First-principles data

SrIn2Ga2 (I4/mmm) by r²SCAN => 4d-projected local density of states at the Fermi level per eV per strontium atom 0.19, 5s-projected local density of states at the Fermi level per eV per indium atom 0.014, 5p-projected local density of states at the Fermi level per eV per indium atom 0.24, 4s-projected local density of states at the Fermi level per eV per gallium atom 0.068, 4p-projected local density of states at the Fermi level per eV per gallium atom 0.23
Cr6AlGe (Pm-3) by r²SCAN => shear modulus of elasticity 101 GPa, Young's modulus E 219 GPa, negative ratio of transverse to axial strain 0.08, density ρ 6.52 g cm⁻³, K 87.9 GPa, universal anisotropic index 0.01
Ca2VIr3 (P63/mmc) by r²SCAN => ε_2 at 0.5 eV excluding the intraband (Drude) term 53, ε_2 at 0.75 eV excluding the intraband (Drude) term 42, ε_2 at 1 eV excluding the intraband (Drude) term 38, ε_2 at 1.25 eV excluding the intraband (Drude) term 38, ε_2 at 1.5 eV excluding the intraband (Drude) term 34, ε_2 at 2 eV excluding the intraband (Drude) term 25
AuZr4S8 (F-43m) by r²SCAN => electric field gradient (EFG) V_zz at gold nuclei 0.00 ×10²¹ V/m², electric field gradient (EFG) V_zz at zirconium nuclei 0.47 ×10²¹ V/m², (V_xx − V_yy)/V_zz at the Zr site 0.00, Zr NQCC (absolute value) 2.00 MHz, position of the highest-frequency peak in the zirconium NQR spectrum 0.599 MHz